First-principles data

We ran PBEsol on Ca₅Ge₃ [I4/mcm, tetragonal] (remark: doubtful: the average over energy may be far from the value at the Fermi level itself, and can even change the other way) and found that its density of states within about 0.4 eV of the Fermi energy is 0.541 states/eV per atom.